| formula | system | theory | remark | O 1s binding energy shift in the initial-state approximation, relative to the O mean in the pristine film [eV] | initial-state contribution to the O 1s binding energy shift, referenced to the same atom with no defect present [eV] |
|---|---|---|---|---|---|
| amorphous mixed oxide of indium, gallium and zinc in the atomic proportions 4:2:3 | O atom (bonded to 2 In, 1 Ga and 1 Zn; 3.09 Å from the defect) at an O vacancy (charge 0; the missing O was bonded to 1 In and 2 Ga; nearest metals Ga at 1.5 Å, In at 1.7 Å, Ga at 2.9 Å, In at 3.0 Å and Zn at 3.2 Å) | r2SCAN | not checked against measurements; a learned potential made the glass; with the core hole its sign may differ | 0.07 | -0.04 |
| amorphous InGaZnO₄ generated with a cooling rate of 270 K/ps | O atom (bonded to 2 In and 2 Zn; 3.23 Å from the defect) at an O vacancy holding two H (charge 0; as two H on metals; the missing O was bonded to 3 Zn; nearest metals Zn at 1.6 Å, Zn at 2.1 Å, Zn at 2.3 Å, Zn at 3.1 Å and In at 3.7 Å) | r2SCAN | not checked against measurements; a learned potential made the glass; with the core hole its sign may differ | 0.20 | 0.02 |
| amorphous In-Ga-Zn oxide (In:Ga:Zn = 2:1:1) | O atom (bonded to 2 In and 2 Zn; 3.18 Å from the defect) at an O vacancy holding two H (charge 0; as two H on metals; the missing O was bonded to 2 In and 2 Zn; nearest metals Zn at 2.0 Å, In at 2.1 Å, In at 2.2 Å, Zn at 2.5 Å and Zn at 3.4 Å) | r2SCAN | not checked against measurements; a learned potential made the glass; with the core hole its sign may differ | 0.26 | -0.05 |
| amorphous mixed oxide of indium, gallium and zinc in the atomic proportions 4:1:1 | O atom (bonded to 2 In and 1 Ga; to 2 In, 1 Ga and 1 Zn without the defect; 2.81 Å from the defect) at an O vacancy holding two H (charge +2; as one H on metal and a hydroxyl; the missing O was bonded to 2 In, 1 Ga and 1 Zn; nearest metals In at 1.6 Å, Ga at 2.4 Å, In at 2.5 Å, Zn at 2.8 Å and In at 3.7 Å) | r2SCAN | not checked against measurements; a learned potential made the glass; without the cell's charged background, about 0.2 eV higher per unit of positive charge; with the core hole its sign may differ | 0.23 | -0.04 |
| amorphous In-Ga-Zn oxide (In:Ga:Zn = 1:2:1) | O atom (bonded to 3 In and 1 Ga; 3.91 Å from the defect) at interstitial H (charge -1; as a hydroxyl; nearest metals Ga at 2.4 Å, In at 2.5 Å, Ga at 3.0 Å, In at 3.3 Å and Ga at 3.3 Å) | r2SCAN | not checked against measurements; a learned potential made the glass; metals trap two of the electrons, and in HSE06 such forms are almost never as stable as charge +1; includes a lasting rearrangement of the glass; without the cell's charged background, about 0.2 eV higher per unit of positive charge; with the core hole its sign may differ | 0.14 | -0.01 |
| amorphous ternary oxide containing indium and gallium in a mole ratio of 2 to 1 | O atom (bonded to 1 In and 2 Ga; to 2 In and 2 Ga without the defect; 3.82 Å from the defect) at an O vacancy holding two H (charge +2; as one H on metal and a hydroxyl; the missing O was bonded to 4 In; nearest metals In at 2.1 Å, In at 2.2 Å, In at 2.3 Å, In at 2.6 Å and In at 3.6 Å) | r2SCAN | not checked against measurements; a learned potential made the glass; without the cell's charged background, about 0.2 eV higher per unit of positive charge; with the core hole its sign may differ | -0.42 | 0.09 |
| amorphous mixed oxide of indium, gallium and zinc in the atomic proportions 2:1:2 | O atom (bonded to 3 In; to 3 In and 1 Zn without the defect; 3.50 Å from the defect) at interstitial H (charge -1; as a hydroxyl; nearest metals Zn at 2.3 Å, Zn at 2.4 Å, In at 2.5 Å, In at 2.7 Å and In at 3.3 Å) | r2SCAN | not checked against measurements; a learned potential made the glass; metals trap two of the electrons, and in HSE06 such forms are almost never as stable as charge +1; includes a lasting rearrangement of the glass; without the cell's charged background, about 0.2 eV higher per unit of positive charge; with the core hole its sign may differ | -0.21 | -0.36 |
| amorphous mixed oxide of indium, gallium and zinc in the atomic proportions 1:1:2 | O atom (bonded to 2 Ga and 1 Zn; 3.41 Å from the defect) at an O vacancy (charge +2; the missing O was bonded to 2 Ga and 1 Zn; nearest metals Ga at 2.1 Å, Zn at 2.4 Å, Zn at 3.1 Å, Ga at 3.2 Å and Zn at 3.5 Å) | r2SCAN | not checked against measurements; a learned potential made the glass; without the cell's charged background, about 0.2 eV higher per unit of positive charge; with the core hole its sign may differ | -0.17 | -0.13 |
| amorphous ternary oxide containing indium and zinc in a mole ratio of 1 to 1 | O atom (neighbours Zn at 1.98 Å (which has 4 O), In at 2.14 Å (5 O), In at 2.15 Å (5 O), In at 2.22 Å (5 O); 2.43 Å from the defect) at an O vacancy holding one H (charge +1; as H on metal; the missing O was bonded to 4 In; nearest metals In at 2.1 Å, In at 2.1 Å, In at 2.4 Å, In at 2.5 Å and In at 3.6 Å) | r2SCAN | not checked against measurements; a learned potential made the glass; without the cell's charged background, about 0.2 eV higher per unit of positive charge; with the core hole its sign may differ | 0.09 | 0.60 |
| amorphous ternary oxide containing gallium and zinc in a mole ratio of 1 to 5 | O atom (bonded to 2 Ga and 1 Zn; 3.24 Å from the defect) at interstitial H (charge +1; as a hydroxyl; nearest metals Ga at 2.3 Å, Zn at 2.6 Å, Ga at 2.7 Å, Zn at 2.9 Å and Zn at 3.1 Å) | r2SCAN | not checked against measurements; a learned potential made the glass; without the cell's charged background, about 0.2 eV higher per unit of positive charge; with the core hole its sign may differ | 0.22 | 0.02 |
| amorphous ternary oxide containing indium and gallium in a mole ratio of 1 to 1 | O atom (bonded to 2 In and 1 Ga; 3.07 Å from the defect) at interstitial H (charge +1; as a hydroxyl; nearest metals Ga at 2.4 Å, In at 2.7 Å, Ga at 3.0 Å, Ga at 3.0 Å and In at 3.1 Å) | r2SCAN | not checked against measurements; a learned potential made the glass; without the cell's charged background, about 0.2 eV higher per unit of positive charge; with the core hole its sign may differ | 0.24 | 0.24 |
| amorphous mixed oxide of indium, gallium and zinc in the atomic proportions 5:1:6 | O atom (bonded to 2 In, 1 Ga and 1 Zn; 2.19 Å from the defect) at interstitial H (charge +1; as a hydroxyl; nearest metals Zn at 2.3 Å, In at 2.4 Å, In at 2.5 Å, Zn at 2.6 Å and In at 3.0 Å) | r2SCAN | not checked against measurements; a learned potential made the glass; without the cell's charged background, about 0.2 eV higher per unit of positive charge; with the core hole its sign may differ | 0.31 | 0.07 |
| amorphous ternary oxide containing indium and zinc in a mole ratio of 1 to 3 | O atom (bonded to 2 In and 1 Zn; 3.19 Å from the defect) at interstitial H (charge +1; as a hydroxyl; nearest metals Zn at 2.4 Å, Zn at 2.5 Å, Zn at 2.6 Å, In at 2.7 Å and Zn at 2.8 Å) | r2SCAN | not checked against measurements; a learned potential made the glass; includes a lasting rearrangement of the glass; without the cell's charged background, about 0.2 eV higher per unit of positive charge; with the core hole its sign may differ | -0.21 | 0.25 |
| amorphous ternary oxide containing indium and zinc in a mole ratio of 1 to 5 | O atom (bonded to 1 In and 3 Zn; 2.51 Å from the defect) at interstitial H (charge -1; as H on metal; nearest metals Zn at 1.7 Å, Zn at 1.9 Å, In at 2.5 Å, Zn at 2.6 Å and Zn at 2.7 Å) | r2SCAN | not checked against measurements; a learned potential made the glass; usually not the lowest form at this charge; without the cell's charged background, about 0.2 eV higher per unit of positive charge; with the core hole its sign may differ | 0.19 | -0.10 |
| amorphous ternary oxide containing gallium and zinc in a mole ratio of 5 to 1 | O atom (bonded to 3 Ga; 2.70 Å from the defect) at an O vacancy holding one H (charge +1; as H on metal; the missing O was bonded to 3 Ga; nearest metals Ga at 1.8 Å, Ga at 2.0 Å, Ga at 2.0 Å, Zn at 3.2 Å and Ga at 3.4 Å) | r2SCAN | not checked against measurements; a learned potential made the glass; includes a lasting rearrangement of the glass; without the cell's charged background, about 0.2 eV higher per unit of positive charge; with the core hole its sign may differ | 0.13 | 0.09 |
| amorphous ternary oxide containing indium and gallium in a mole ratio of 3 to 1 | O atom (bonded to 4 In; to 3 In without the defect; 2.60 Å from the defect) at interstitial H (charge -1; as H on metal; nearest metals In at 1.8 Å, In at 2.0 Å, Ga at 2.8 Å, In at 3.0 Å and Ga at 3.7 Å) | r2SCAN | not checked against measurements; a learned potential made the glass; usually not the lowest form at this charge; without the cell's charged background, about 0.2 eV higher per unit of positive charge; with the core hole its sign may differ | 0.04 | -0.11 |